Simulation summary

* interstitial O close to the interface of Al2O3 on the Ga-terminated (001) surface of GaAs, 1.0 Å into the amorphous Al2O3 from interface 2, the lower cation-terminated (001) face of GaAs against Al2O3, bonded to 1 Al + 2 Ga at charge +2, bonded to 1 Al + 2 Ga at charge -2: TASK (remark: one site in one model; includes a wider rearrangement of the stack; the defect moves or rebonds away from this site; not converged with the cell's size; its depth differs with its charge; the same calculation in HSE06 missed its lab check) transition level above valence band of GaAs (+2/0) 0.06 eV
* near-interface Ga vacancy, HfO2 on (110) GaAs, 5.0 Å toward the GaAs interior from interface 2, at the lower (110) face of GaAs against HfO2, 4 As neighbour shell: HISS (remark: one site in one model; the defect moves or rebonds away from this site; the same calculation in HSE06 missed its lab check) transition level above valence band of GaAs (+3/+1) 0.15 eV, transition level above valence band of GaAs (+1/-2) 0.63 eV